Calculations on NaCdAlF₆ (Pnma) with r2SCAN yield a nearest-neighbour Al–F distance of 1.76 angstrom, a nearest-neighbour Cd–F distance of 2.25 angstrom and a nearest-neighbour Na–F distance of 2.27 angstrom. Calculations on C₁₂H₁₀O₂S₂ (P2₁/c) with r2SCAN+rVV10 shifted to the HSE06 gap yield a n (λ = 589 nm, E at 44° to c) of 1.77, a refractive index nb at 589 nm of 1.97 and a n (λ = 589 nm, E at 27° to a) of 2.06. With r2SCAN, we obtain for Y₂Ta₄In₃C₃ (C2/c) a worst-axis ρ0λ of 54.6 ×10⁻¹⁶ Ω m². With r2SCAN, we obtain for Sc₃Au₂Ga₄ (C2/m) a real permittivity ε′ at 633 nm of 1.3 and an absorptive part ε2 of the complex permittivity for 633 nm light of 19. Calculations on CuGaF₅ (Immm) with r2SCAN yield a nearest-neighbour Cu–F distance of 1.83 angstrom and a nearest-neighbour Ga–F distance of 1.85 angstrom. With HSE06, we obtain for Y₁₁Ta₅O₂₈ (Pm) a calculated direct band gap of 2.00 eV, a calculated band gap including spin-orbit coupling of 1.87 eV and a calculated minimum direct band gap with spin-orbit coupling of 1.91 eV. With r2SCAN+U, we obtain for RbBe₂MoF₈ (R3̄) an abs(CQ) for Be of 0.550 MHz, a highest-frequency Be NQR line of 0.275 MHz, a Mo-site Vzz of -1.44 ×10²¹ V/m², an asymmetry parameter η of the Mo EFG tensor of 0.00, an abs(CQ) for Mo of 0.765 MHz and a highest-frequency Mo NQR line of 0.229 MHz. With r2SCAN, we obtain for Zr₂Se₂S (C2/m) a free-carrier plasma energy without interband screening of 3.83 eV, a minimum unscreened ħω_p over polarizations of 2.97 eV, a lowest plasmon energy of 19.49 eV, a solar absorptance at zero transmittance of 55 %, a luminous transmittance T_lum for a 10 nm thin film of 65 % and a hyperbolic bandwidth of 0.00 eV. Calculations on ScRu5Ga4 (P4/mmm) with r2SCAN yield a worst-axis ρ0λ of 12.0 ×10⁻¹⁶ Ω m² and a transport spin polarization of -1 %. With r2SCAN, we obtain for BaAg₂Al₃ (P6/mmm) a Ba 5d contribution to N(EF) in states per eV per Ba atom of 0.43, an Ag 4d contribution to N(EF) in states per eV per Ag atom of 0.049 and an Al 3p contribution to N(EF) in states per eV per Al atom of 0.37. With r2SCAN, we obtain for Ce₂TiReN₆ (P2₁/c) an unscreened plasma frequency of 2.57 eV, a √⟨v_F²⟩ of 2.84 ×10⁵ m/s, a ρ·λ of 22.7 ×10⁻¹⁶ Ω m², a ħω_p,min of 2.30 eV, a Drude plasma energy (maximum over directions) of 2.79 eV and a ρλ product along the best axis of 20.4 ×10⁻¹⁶ Ω m². With r2SCAN, we obtain for BaPdAg (C2/m) a DOS at the Fermi level of 0.43 per eV per atom. With r2SCAN+rVV10 shifted to the HSE06 gap, we obtain for C₁₆H₁₆N₂OS (P1̄) a refractive index at 589 nm for light polarized at 40° to b of 1.60, a n (λ = 589 nm, E at 42° to c) of 2.01 and a n (λ = 589 nm, E at 38° to a) of 2.10. Calculations on PdPt14Sb (Cmmm) with r2SCAN yield a worst-axis ρ0λ of 7.66 ×10⁻¹⁶ Ω m². With r2SCAN, we obtain for Pd₃Ag₇ (C2/m) (remark: metallic, and in good metals electrons carry most of the heat) a Pugh's ratio B/G of 3.34, a longitudinal wave speed cL of 4.02 km s⁻¹, a transverse sound velocity of 1.86 km s⁻¹, an average elastic wave velocity vm of 2.09 km s⁻¹, a Debye temperature θD of 245 K and a κ_min of 0.67 W m⁻¹ K⁻¹. With r2SCAN, we obtain for Li₃NpO₄ (I4/mmm) a me* (DOS) of 8.5 m_e, an effective density of states in the conduction band at room temperature of 6.2e+20 cm^-3, an energy of the next same-spin conduction band above the lowest conduction band of 0.12 eV, a hole effective mass mh* of 4.5 m_e, a hole density-of-states effective mass of 11 m_e and a hole effective density of states (Nv) at room temperature of 9.5e+20 cm^-3.